r2SCAN gives Ni at the Σ11 (332)[1-10] STGB in fcc Cu (taking the place of copper atoms, 3.34 solute atoms per square nanometre) (remark: the solute's site lies off the boundary plane) a minimum Ni-Cu distance of 2.39 Å, a closest Ni-Ni approach of 2.53 Å, a net atomic charge of the Ni solute from Bader analysis of -0.07 e and a change in grain boundary normal expansion with respect to the clean boundary of -0.03 Å.